DFT results

Within PBEsol, rhombohedral Lu6MoO12 (-1% strain applied along the [0001] axis) is found to have a volume per atom of 12.6 Å^3/atom.

Rh2Ni3 (space group #71) was studied in BEEF-vdW (remark: doubtful), where its magnetization M equals 0.61 μB/atom.

MnNiSn (space group #194) was studied in PBEsol+DMFT, where its calculated band gap equals 0.00 eV.

PbSc2ZrO6 (space group #155) was studied in r2SCAN, where its formation energy per atom equals -3.07 eV per atom.

Within TASK, ordered In0.25Ga0.75P0.25Sb0.75 (space group #38) is found to have a directionally averaged hole effective mass (harmonic mean) of 0.107 m_e.

Within N12, TaTi3V6W2 (space group #166) (R-3m site ordering, fraction of unlike pairs = 50%) (remark: doubtful: it includes the strain energy of another functional's geometry) is found to have a formation energy per atom of 0.02 eV per atom.

Within r2SCAN, NaScAs2O7 (space group #5) (-1% equibiaxial strain in (001)) is found to have a calculated band gap of 4.52 eV.

Measurements on In0.6Al0.4N (alloy, P63mc) find an optical gap of 2.3 eV (film, 298 K, apparent gap, high residual carrier concentration, optical transmittance). Within MS1, ordered In0.6Al0.4N (space group #166) is found to have a calculated band gap of 1.61 eV.

hexagonal U3O8 (relaxed from P-62m) was studied in HSE12s, where its maximum spin magnetic moment on a single atom equals 0.602 Bohr magnetons.

Within PBEsol, CuFeCl3Br (space group #1) (remark: doubtful) is found to have a conduction-band effective mass of 3.99 m_e.

Within r2SCAN, HgIn2PbI3Cl (space group #2) (P1 site ordering, fraction of unlike pairs = 47%) is found to have a theoretical density of 5.875 g/cm3, a mean NN distance of 3.139 Å, a unit cell dimension a of 7.225 Å, a b-axis lattice constant of 9.112 Å and a c lattice constant of 10.27 Å.

Within revTPSS, CeTi2B2 (space group #139) is found to have a near-Fermi-level density of states (DOS, window half-width ≈ 0.2 eV) of 1.248 states/eV per atom.